Simulation summary

[PBE0-D3(BJ)] gas-phase reaction ScBr3 → ScBr2 + Br: Sc-L bond length in the reactant (L = leaving ligand, bound through Br) = 2.417 Å, cumulative Wiberg-Mayer bond order of the leaving ligand to the remaining fragment = 0.98, relaxed force constant of the bond that breaks = 188 N/m, q_Bader(leaving ligand) in the reactant = -0.64 e, vertical bond dissociation energy, electronic energy only = 444 kJ mol⁻¹
[PBE0-D3(BJ)] the gas-phase reaction ScCp2Br → ScCp2 + Br: Sc-L bond length in the reactant (L = leaving ligand, bound through Br) = 2.529 Å, cumulative Wiberg-Mayer bond order of the leaving ligand to the remaining fragment = 0.78, relaxed force constant of the bond that breaks = 128 N/m, q_Bader(leaving ligand) in the reactant = -0.72 e, vertical bond dissociation energy, electronic energy only = 462 kJ mol⁻¹